MS0 run on Cu2Pt3 (P-3m1) finished: formation energy = -0.14 eV per atom
r²SCAN+rVV10 run on P4SeS (P-1) finished: formation energy = -0.03 eV per atom